Computed values

Crystal & Symmetry & Case & Theory & Remark & Result \\
\hline
GaN & - & nearest-neighbor $\mathrm{P_{N}}$–$\mathrm{Fe_{Ga}}$ pair, charge +1, spin 2, about C3v symmetry, nucleus: Ga with 4 N at 1.94 to 1.99 Å, 4.76 Å from the atom with the most spin & DD-PBE0 on HSE06 geometries & may be spin-contaminated; the isotropic part lacks core polarization & ⁶⁹Ga isotropic hyperfine coupling 0.70 MHz; ⁶⁹Ga anisotropic hyperfine parameter b (A∥ = a + 2b) 0.44 MHz \\
MgZn3Se4 & P-43m & Gd on Zn's site, an ordered alloy, with the pure elements as reservoirs & HSE06 & the guest's 4f shell is frozen; not checked against measurements & E$_{form}$ (E$_{F}$ at midgap) -1.86 eV; equilibrium charge state for a mid-gap Fermi level 1 e; formation energy at the VBM for charge state +1 -3.18 eV \\